With HSE06, we obtain for TbTeI (Pmmn, No. 59) (remark: 4f levels left out) a calculated Eg^dir of 2.03 eV, a calculated energy gap including spin-orbit interaction of 1.75 eV and a calculated minimum direct band gap with spin-orbit coupling of 1.78 eV.